First-principles data

| crystal | space group | theory | formation energy from the elements [eV atom⁻¹] |
|---|---|---|---|
| cubic CsMgF3 | Pm-3m | r2SCAN+rVV10 | -3.5 |
| cubic Rb2LiTiF6 | Fm-3m | r2SCAN+U | -3.4 |
| Rb2YbZnF6 | Fm-3m | r²SCAN | -3.2 |
| tetragonal Ni2VSn | I4/mmm | r²SCAN | -0.1 |
| cubic GdSi2 | Fd-3m | r²SCAN | -0.3 |
| trigonal Rb3LiFeMoO8 | P3m1 | r2SCAN+U | -1.8 |
| LiCu2Si | Fm-3m | r²SCAN | -0.2 |
| monoclinic CuFeF4 | Pc | r2SCAN+U | -2.2 |
| orthorhombic Cs2PdPb5 | Cmcm | r2SCAN+rVV10 | -0.3 |
| rhombohedral CeZnF6 | R-3 | r2SCAN+U | -3.4 |
| Fe2Se3S | Pm | r²SCAN | -0.3 |
| tetragonal Cs2PdH4 | P42/mnm | r²SCAN | -0.4 |
| BaPd2SbF | P4/nmm | r2SCAN+rVV10 | -1.4 |
| NaBa2As | R-3m | r²SCAN | -0.8 |
| triclinic BaLuFe4O7 | P1 | r2SCAN+U | -2.2 |
| monoclinic LiBePO4 | Pc | r²SCAN | -2.7 |